Simulation summary

Calculations on a carbon-on-nitrogen substitution (next to 4 In and 2 Sc) in tetragonal Sc2InN3 (I4/mmm) (1 out of 15) with DFT-PBEsol (remark: doubtful: it includes the strain energy of another functional's geometry) yield a substitution energy of 3.54 eV.